| compound | space group | system | method | result |
|---|---|---|---|---|
| WTa3Si2Ge2 | Pm | - | DFT-r2SCAN | density 11.98 g/cm³; mean distance to the nearest neighbour 2.591 Å; lattice constant a 5.541 Å; lattice constant b 3.004 Å; lattice constant c 7.727 Å; β of the conventional cell 90.15 ° |
| KLiH2O2 | Pm | - | DFT-PBEsol | density 1.776 g/cm³; mean distance to the nearest neighbour 1.391 Å; lattice constant a 4.184 Å; lattice constant b 3.542 Å; lattice constant c 5.292 Å; β of the conventional cell 107.4 ° |
| PbSi₁₁ | Cm, No. 8 | - | DFT-PBE | density 3.278 g/cm³; mean distance to the nearest neighbour 2.384 Å; lattice constant a 17.26 Å; lattice constant b 3.940 Å; lattice constant c 7.901 Å; β of the conventional cell 103.3 ° |
| AgCuCd | Imma, No. 74 | - | DFT-PBEsol | density 9.588 g/cm³; mean distance to the nearest neighbour 2.660 Å; lattice constant a 4.945 Å; lattice constant b 5.529 Å; mean distance from the Cd site to its 16 nearest neighbours 3.077 Å |
| NaLaZr₂O₆ | Pmma, No. 51 | Pmma ordering, 33% unlike pairs | DFT-r2SCAN | density 5.426 g/cm³; mean distance to the nearest neighbour 2.138 Å; lattice constant a 5.767 Å; lattice constant b 8.154 Å; lattice constant c 5.731 Å |
| TiMoRu2 | P4/mmm | - | DFT-PBEsol | density 10.09 g/cm³; mean distance to the nearest neighbour 2.617 Å; lattice constant a 2.958 Å; lattice constant c 6.513 Å; mean distance from the Mo site to its 14 nearest neighbours 2.865 Å |
| HfSnO₄ | R-3m, No. 166 | - | DFT-PBE | density 8.964 g/cm³; mean distance to the nearest neighbour 2.196 Å; lattice constant a 3.560 Å; lattice constant c 18.29 Å; mean distance from the Sn site to its 8 nearest neighbours 2.218 Å |
| Ta₃Se₄ | C2/m, No. 12 | - | DFT-PBE | density 10.22 g/cm³; mean distance to the nearest neighbour 2.611 Å; lattice constant a 14.20 Å; lattice constant b 3.368 Å; lattice constant c 6.392 Å; β of the conventional cell 114.1 ° |
| Hf₆AlSiC₄ | P-6m2, No. 187 | - | DFT-PBEsol | density 11.13 g/cm³; mean distance to the nearest neighbour 2.352 Å; lattice constant a 3.262 Å; lattice constant c 19.00 Å; mean distance from the Hf site to its first shell of neighbours 2.275 Å |
| SnGe5N8 | F-43m | +1.6% uniaxial strain along [001] | DFT-PBE | density 6.465 g/cm³; mean distance to the nearest neighbour 1.987 Å; shortest distance from Sn to its first shell of neighbours 2.043 Å; longest distance from Sn to its first shell of neighbours 2.043 Å; mean transverse strain -0.509 % |
| SrIn2TiO6 | R32 | - | DFT-PBEsol | density 5.801 g/cm³; mean distance to the nearest neighbour 1.998 Å; lattice constant a 5.679 Å; lattice constant c 14.18 Å; mean distance from the In site to its 6 nearest neighbours 2.172 Å |
| CsNaI2 | P-3m1 | - | DFT-PBE | density 3.684 g/cm³; mean distance to the nearest neighbour 3.486 Å; lattice constant a 4.925 Å; lattice constant c 8.790 Å; mean distance from the Na site to its 6 nearest neighbours 3.364 Å |